Q: What does r²SCAN-L give for antiperovskite Ni₃ZnC?
A: The volume is 11 Å³ per atom.